Computed values

Q: What does PBE give for LiCd (Pm-3m) (at 1 GPa)?
A: The K<sub>0</sub> is 35 GPa.